First-principles data

B₃GaN₃P(112̄0) surface [P3m1], 5.8 Å film by HSE12s → calculated band gap 1.82 eV
Ga₃Mg(111) surface [Pm3̄m], 11.9 Å film by PBEsol → calculated band gap 0.00 eV
Cu₂La₃Ni₇(100) surface [C2/m], 8.2 Å film by r²SCAN → calculated band gap 0.00 eV
AlCuMg₂ [P4mm] by HSE06 → calculated band gap 0.00 eV